First-principles data

The (210) surface of Ti5Si4 in P41212 was studied in DFT (PBEsol), where its work function equals 4.08 eV.
Within DFT (r2SCAN), a (101̄2) slab of hexagonal Bi3 Sr5 in P6₃/mcm, No. 193 is found to have a work function of 3.07 eV.
The (112) surface of La2Al7 in C2/m was studied in DFT (r2SCAN), where its work function equals 3.75 eV.
Within DFT (r2SCAN), a (112̄) slab of monoclinic Cu1 Ge4 Hf4 in C2/m, No. 12 is found to have a work function of 4.36 eV.
A (131) slab of monoclinic Ga1 S2 Sc6 Te3 in C2/m, No. 12 was studied in r2SCAN+rVV10, where its work function equals 3.51 eV.
Within DFT (r2SCAN), a (101) slab of orthorhombic Ca1 Pt4 Si2 in Pnma, No. 62 is found to have a work function of 4.34 eV.
Within DFT (r2SCAN), the (101) surface of CaMgPd in Pnma is found to have a work function of 2.91 eV.
A (101) slab of tetragonal Co1 Fe4 in I4/mmm, No. 139 was studied in DFT (r2SCAN), where its work function equals 3.88 eV.